{"compound": "Ir(111) surface with a 1/4 ML (2×2) oxygen overlayer in fcc hollow sites", "system": "surface Ir atom (bonded to 9 Ir, and to F of the adsorbate; 1.2 Å below the adsorbate-free surface's top heavy atom; one of 2 alike) beside reacted SF4 (split into F2OS (with O from the slab, on Ir) and 2 × F (on Ir)), coverage 0.98 per nm²", "method": "r2SCAN ΔSCF on r2SCAN+rVV10 geometries", "remark": "its lab check passed, but had no case like this; other products may be lower", "binding energy of the Ir 4f7/2 photoemission line (zero at the Fermi level, calibrated using one measured line) [eV]": 60.82, "Ir 4f7/2 BE shift from the substrate signal [eV]": 0.01, "Ir 4f7/2 CLS in the initial-state approximation, relative to the substrate peak [eV]": 0.01, "ΔBE_final(Ir 4f7/2) vs. substrate peak [eV]": 0.00}